Computed values

tetragonal Hf₈Zn in I4/mmm
functional: DFT (PBEsol)
average volume per atom: 20.6 Å^3/atom

rhombohedral Ge₄STe₃ in R3m
functional: SevenNet-0 (machine-learned potential)
E_f: -0.14 eV atom⁻¹

Al4PAsSb2 in Cm
functional: DFT (PBEsol)
average volume per atom: 25.2 Å^3/atom

La2LuNi9 in R-3m
functional: DFT (PBEsol)
average volume per atom: 14.2 Å^3/atom

rhombohedral Pb₂Sn₂S₃Se in R3̄m
functional: PET-OMAD-S (machine-learned potential)
average volume per atom: 25.4 Å^3/atom

NaLiInSbS4 in P2/m
functional: r2SCAN meta-GGA
average electron effective mass: 0.45 m₀

rhombohedral SnGeSeTe in R3m
functional: MACE-MPA-0 (machine-learned potential)
incompressibility: 28 GPa

cubic ZrRuCoGe in F4̄3m
functional: r2SCAN-L
average volume per atom: 14.8 Å^3/atom

Ni5InP in P4/mmm
functional: r2SCAN meta-GGA
average volume per atom: 12.1 Å^3/atom

tetragonal Tb₂O₂Se in I4/mmm
functional: SevenNet-l3i5 (machine-learned potential)
E_f: -3.08 eV atom⁻¹

trigonal FrKLiAuTe₂ in P3m1
functional: r2SCAN meta-GGA
density: 5.736 g/cm³
mean nearest-neighbor separation: 3.104 Å
lattice parameter a: 4.759 Å
lattice constant c: 10.64 Å
Li-site bond length averaged over the 3 nearest neighbours: 2.748 Å

hexagonal Co₅Cu in P6̄m2
functional: RPA@PBEsol
remark: doubtful: it includes the strain energy of another functional's geometry
E_f: 0.03 eV atom⁻¹

Au2SnSb in P-6m2
functional: DFT (PBEsol)
remark: doubtful
average Fermi velocity: 8.270 10⁵ m/s

tetragonal Cs₂TeO₄ in I4/mmm
functional: r2SCAN meta-GGA
average electron effective mass: 0.73 m₀

monoclinic Tl₄SSe in C2/m, biaxially strained by -2.4% in the (010) plane
functional: rVV10
average volume per atom: 31.4 Å^3/atom

rhombohedral MgTiO₃ in R3̄, R3̄ ordering, 62% unlike pairs
functional: HSE06 hybrid DFT
average volume per atom: 10.4 Å^3/atom

tetragonal CaMgSn₂P₄ in I4̄
functional: PET-MAD-S 1.6+D3(BJ) (machine-learned potential)
E_f: -0.47 eV atom⁻¹

cubic Ba₂WAlO₆ in Fm3̄m
functional: r2SCAN meta-GGA
polycrystalline Poisson's ratio ν (Hill average): 0.269
longitudinal sound velocity vl (polycrystalline): 6.396 km/s
transverse sound velocity vt of the polycrystalline aggregate: 3.596 km/s
θD from elastic constants: 513.7 K

monoclinic CuCr₂S₄ in P2/m
functional: DFT (PBEsol)
net spin moment: 0.72 μB per atom
experimental value: CuCr2S4 (spinel, Fd-3m): saturation moment per atom = 0.654 μB (4 K)

tetragonal Pt₃Ni₃GeSi₂ in I4̄m2
functional: DFT (PBEsol)
E_f: -0.50 eV atom⁻¹

hexagonal FeGe, +0.8% axial strain in the [112̄0] direction
functional: MACE-MPA-0 (machine-learned potential)
energy difference ΔE with respect to the unstrained lattice: 0.605 meV atom⁻¹
uniaxial stress (tension positive): 1.690 GPa

K2NiF4-type Ca₂GeO₄ in I4/mmm, +1.5% axial strain in the [110] direction
functional: LC-ωPBE
calculated min. direct gap: 11.18 eV

orthorhombic Si₂H₆Cl₅SeTa in Cmc2₁
functional: r2SCAN+D3(BJ)
remark: doubtful
average electron effective mass: 5.45 m₀

Ag2CdGeS2Se2 in Fmm2
functional: SevenNet-0 (machine-learned potential)
softest optical mode frequency at q = 0 (negative if unstable): 34.59 cm-1

tetragonal Cu₅AgNi₂ in I4/mmm
functional: EAM (force field)
incompressibility: 116 GPa

monoclinic Ti₂MoS₄Se₂ in Cm
functional: r2SCAN+D3(BJ)
average volume per atom: 19.2 Å^3/atom

orthorhombic Sr₂GeO₄ in Ama2
functional: HSE06 hybrid DFT
calculated bandgap energy: 4.94 eV

monoclinic F in C2/m
functional: r2SCAN+D3(BJ)
remark: doubtful
average electron effective mass: 1.81 m₀

monoclinic PdCoNiAuIn₆ in Pm, biaxially strained by -3% in the (001) plane
functional: r2SCAN meta-GGA
largest In–ligand distance in the first coordination shell: 3.567 Å
strain along the (001) plane normal: 3.511 %

trigonal Sb₄TeSe₃I₄ in P3m1
functional: r2SCAN+D3(BJ)
hole effective mass (harmonic mean over directions): 0.587 m₀

rhombohedral NbS₂ in R3̄m, -3% strain along [112̄0], no Poisson relaxation
functional: HISS
near-Fermi-level density of states (DOS, window half-width ≈ 0.2 eV): 0.449 states/eV per atom
average Fermi velocity: 5.832 10⁵ m/s

HgMg4S5 in I-4, +1.5% uniaxial strain along [110]
functional: r2SCAN meta-GGA
hole effective mass (harmonic mean over directions): 0.765 m₀
energy difference ΔE with respect to the unstrained lattice: 0.704 meV atom⁻¹
uniaxial stress (tension positive): 0.673 GPa